Calculated properties

TPSS gives cubic perovskite NdCoO3 in Pm-3m, #221 (remark: doubtful) a magnetic moment of 0.42 μB per atom.